Calculated properties

Compound  Space group  System  Method  Remark  Result
CoAl  No. 221  freestanding 0.8-nm-thick (110)-oriented thin film, 4 atomic layers, with 8.9 N atoms/nm² adsorbed in an ordered layer on the top face, 300 K, current along [1-10]  DFT-PBEsol  not checked against measurements; the adsorbed layer is unstable against desorbing as molecules  ballistic conductance per width (Fermi level shifted by -0.2 eV) 4.53 G₀/nm; ballistic conductance per width (Fermi level shifted by -0.1 eV) 3.49 G₀/nm; ballistic conductance per width (Fermi level shifted by +0.1 eV) 5.10 G₀/nm; ballistic conductance per width (Fermi level shifted by +0.2 eV) 4.74 G₀/nm
O vacancy close to the Si(111)/SiO2 interface  -  1.0 Å into the amorphous SiO2 from interface 2, at a site bonded to 2 Si, Fermi level at the VBM of Si, against O2 molecules  DFT-HSE06  one site in one model; not checked against measurements  formation energy (charge +1) 6.95 eV; formation energy (charge 0) 4.81 eV
amorphous HfO2 with 6.7 OH per 100 Å² of surface  -  reaction O-H* + HfCl4 → O-HfCl3* + HCl at a full inhibitor layer of iodoethane (bound by EtI → C2H5* + I*; 1.7 per nm²), 1.19 nm² cell, gas at 10 Pa  transition-state theory on optB88-vdW//r2SCAN+rVV10  not checked against measurements; one patch of a glass that a learned potential made; with estimated vibrations  log10 of the net rate per site in s⁻¹, ignoring competing reactions (150 °C) 0.5; log10 of the net rate per site in s⁻¹, ignoring competing reactions (250 °C) 2.9; log10 of the net rate per site in s⁻¹, ignoring competing reactions (350 °C) 3.5
reaction SiH2I2* → SiHI2* + H* on Si-terminated ZrSi2(021) (axes c < a < b)  -  -  rev-vdW-DF2  not checked against measurements  reaction energy (each species adsorbed separately) -1.25 eV
InGaZnO4  No. 10  vacancy–N complex (Va(Zn)–N(O)), Ga and Zn ordered in rows, charge -2, spin 1/2, on the O site with 2 Ga and 2 Zn at a mean 2.03 Å, about Cs symmetry, nucleus: O with 1 Zn at 2.13 Å and 3 In at 2.14 Å, 2.9 Å from the atom with the most spin  DFT-HSE06  -  principal ¹⁷O hyperfine value (smallest in size) -3.63 MHz; principal ¹⁷O hyperfine value (middle in size) -3.98 MHz; principal ¹⁷O hyperfine value (largest in size) -12.4 MHz; core-polarization part of the isotropic ¹⁷O hyperfine coupling 1.96 MHz
the 180° domain wall on (10-10) in wurtzite Al0.583In0.417N  -  the zigzag inversion boundary IDB*, one random arrangement of 216 sites  r2SCAN+rVV10  not checked against measurements  wall energy 258 mJ/m²
isolated P⁰–In⁰ atom pair  -  lowest electronic state found, relative to the separate atoms  scalar-relativistic MP2  not checked against measurements  interaction energy (2 Å apart) -0.396 eV; interaction energy (2.2 Å apart) -1.189 eV
ZrO2 in the polar orthorhombic Pca2_1 structure with La replacing 6.25% and Y replacing 6.25% of the cations, charge-balanced by vacancies on 3.12% of the O sites  -  stress-free, one quasi-random Zr28La2Y2O62 cell, single domain, axis 1 the long one and 3 along the polarization as counted from fluorite  DFT-r2SCAN  not checked against measurements; the polar phase is strongly distorted  elastic constant C44 57 GPa; elastic constant C55 54 GPa; elastic constant C66 74 GPa
polar orthorhombic (Pca21) ZrO2 with Ge on 6.25% of the cation sites  -  stress-free, one quasi-random Zr30Ge2O64 cell, uniform polarization reversal through the tetragonal structure  HSE06 on r2SCAN+rVV10 geometries  -  calculated band gap (at the transition state) 5.58 eV
the aqueous cleavage of the Si-O bond of Si(OH)2F-OSi(OH)3 (a cluster model of SiO2) by water (helped by HF)  -  3 further explicit waters, etchant at 1 mol/L, an alternative to the lowest path found, associative path  LC-ωPBE-D3(BJ)/SMD//B3LYP-D4  this method missed its lab check  Gibbs energy barrier at 25 °C (largest rise from the reactants or any minimum reached first) 83.3 kJ/mol
*CH3CH2C → *CH3CHC + *H over Ir(211)  -  -  rev-vdW-DF2  not checked against measurements  reaction energy (each species adsorbed separately) -0.26 eV
reaction Ta(N(CH3)2)3(NH2)* → Ta(N(CH3)2)3* + NH2* on N-terminated ε-TaN(10-11)  -  -  r2SCAN+rVV10//rev-vdW-DF2  the same calculation in rev-vdW-DF2 missed its lab check; a much lower path may exist  activation barrier from the adsorbed reactant 1.44 eV
oxygen vacancy near the a-SiO2/a-InGaZnO4 interface  -  3.1 Å into the amorphous InGaZnO4 from interface 2, at a site bonded to 1 Ga + 1 In + 1 Zn, Fermi level at the VBM of amorphous InGaZnO4, against O2 molecules  HISS  one site in one model; not checked against measurements  formation energy (charge +1) 1.02 eV; formation energy (charge 0) 3.84 eV
H interstitial in amorphous In-Ga-Zn-O (In:Ga:Zn = 3:2:1)  -  174-atom sample no. 4, Fermi level at the conduction band minimum, against ½H2  DFT-HSE06  a learned potential made the glass; the activation energy is too high, to judge by measurements  lowest formation energy plus long-range migration barrier (charge +1) -0.01 eV
α-ThSi2-type LaGe2  I41/amd  r2SCAN structure  LAK  -  product ρλ of resistivity and mean free path (constant mean free path, along a) 19.9 ×10⁻¹⁶ Ω m²; product ρλ of resistivity and mean free path (constant mean free path, along c) 15.0 ×10⁻¹⁶ Ω m²; product ρλ of resistivity and mean free path (constant mean free path, from the conductivity's mean over directions) 18.0 ×10⁻¹⁶ Ω m²
first transition state in the aqueous cleavage of the Si-C bond of SiF3-CH3 (a cluster model of a low-k organosilicate) by OH⁻  -  2 further explicit waters, etchant at 1 mol/L, associative path; at this point: Si-O forms and H transfer  ωB97M-V/SMD//B3LYP-D4  -  Si-C Wiberg bond order (bond to the leaving group) 0.84; intrinsic atomic orbital charge on the central Si 2.01 e; intrinsic atomic orbital charge on the leaving C -0.96 e; Si-O Wiberg bond order (forming bond) 0.06